Computed values

1. CdS (P6$_{3}$mc, #186): PBEsol (remark: doubtful) static dielectric constant ε$_{0}$ 10 [measured: CdS (wurtzite, P63mc): static permittivity 8.7 (298 K, clamped)]
2. ZrSn2O6 (P-31m): PBEsol static dielectric constant ε$_{0}$ 19